Computed values

Task: estimate the r²SCAN result for the Ba2Se3 (010) surface in Cmc2_1, #36 (8.8 Å film).
Answer: ionization potential 5.44 eV